DFT results

Within r2SCAN+rVV10, a neutral Se vacancy in Sc2Se3 [Fddd] is found to have a change of the net moment by a vacancy of 0.00 μB.
Within r2SCAN+U, a neutral vacant oxygen site in Co<sub>3</sub>O<sub>12</sub>Sc<sub>2</sub>Si<sub>3</sub> [Ia-3d] is found to have a change of the net moment by a vacancy of 0.00 μB.
Within r2SCAN, a neutral vacant copper site in CuGa<sub>2</sub>Rh<sub>3</sub> [P-3m1] is found to have a change of the net moment by a vacancy of 0.00 μB.
Within r2SCAN, a neutral vacant tellurium site in AgAlMgTe<sub>4</sub>Zn [I-4] is found to have a change of the net moment by a vacancy of 0.00 μB.
A neutral vacant nitrogen site in Ga<sub>3</sub>Mo<sub>6</sub>N<sub>2</sub>Zn [R32] was studied in r2SCAN, where its change of the net moment by a vacancy equals 0.00 μB.
Within r2SCAN, a neutral vacant nitrogen site in AlB<sub>26</sub>C<sub>6</sub>MgN<sub>20</sub>Na [P312] is found to have a change of the net moment by a vacancy of 0.00 μB.
A neutral vacant nitrogen site in N<sub>2</sub>ScZr<sub>2</sub> [R-3m] was studied in r2SCAN+rVV10, where its change of the net moment by a vacancy equals -1.41 μB.
A neutral vacant selenium site in AlSe<sub>2</sub>Y<sub>4</sub> [Cmcm] was studied in r2SCAN+rVV10, where its change of the net moment by a vacancy equals 0.00 μB.
Within r2SCAN, a neutral vacant nitrogen site in In<sub>2</sub>NNi<sub>4</sub>Pt<sub>2</sub> [P4/mmm] is found to have a change of the net moment by a vacancy of 0.00 μB.
Within r2SCAN, a neutral vacant nitrogen site in B<sub>8</sub>N<sub>8</sub>O<sub>6</sub>Ti<sub>3</sub> [P-3] is found to have a change of the net moment by a vacancy of 1 μB.
Within r2SCAN, a neutral Se vacancy in SrPdSe [Cmcm] is found to have a change of the net moment by a vacancy of 0.00 μB.
Within r2SCAN+rVV10, a neutral S vacancy in Bi2S3 [R-3m] is found to have a change of the net moment by a vacancy of 0.00 μB.
A neutral vacant zinc site in HRbTeZn [P2<sub>1</sub>/m] was studied in r2SCAN+rVV10, where its change of the net moment by a vacancy equals 0.00 μB.
Within r2SCAN, a neutral O vacancy in EuZrSi2O7 [C2] is found to have a change of the net moment by a vacancy of 0.00 μB.
A neutral vacant gallium site in Ga<sub>4</sub>Gd<sub>12</sub>O<sub>23</sub> [Pm] was studied in r2SCAN, where its change of the net moment by a vacancy equals -1 μB.
A neutral vacant oxygen site in BiO<sub>6</sub>ScSr<sub>2</sub> [P2<sub>1</sub>/c] was studied in r2SCAN, where its change of the net moment by a vacancy equals 0.00 μB.
A neutral vacant selenium site in CaCdSe<sub>2</sub> [R-3m] was studied in r2SCAN+rVV10, where its change of the net moment by a vacancy equals 0.00 μB.
A neutral vacant oxygen site in O<sub>6</sub>ScTaYb<sub>2</sub> [P2<sub>1</sub>/c] was studied in r2SCAN, where its change of the net moment by a vacancy equals 0.00 μB.
Within r2SCAN, a neutral O vacancy in Ra2ZrTaO6 [P63/mmc] is found to have a change of the net moment by a vacancy of 0.00 μB.
Within r2SCAN+rVV10, a neutral Se vacancy in NaCa3AlAs2Se2 [C2/c] is found to have a change of the net moment by a vacancy of 0.00 μB.
A neutral vacant oxygen site in Ni<sub>2</sub>O<sub>24</sub>Th<sub>13</sub> [P4/mmm] was studied in r2SCAN, where its change of the net moment by a vacancy equals 0.00 μB.
A neutral vacant tellurium site in GaTe<sub>5</sub>Y<sub>5</sub> [C2/m] was studied in r2SCAN+rVV10, where its change of the net moment by a vacancy equals 0.00 μB.
A neutral O vacancy in spinel ZnGa2O4 [Fd-3m] was studied in r2SCAN, where its change of the net moment by a vacancy equals 0.00 μB.
A neutral vacant copper site in Be<sub>3</sub>Cu<sub>2</sub>Pd [P-3m1] was studied in r2SCAN+rVV10, where its change of the net moment by a vacancy equals 0.00 μB.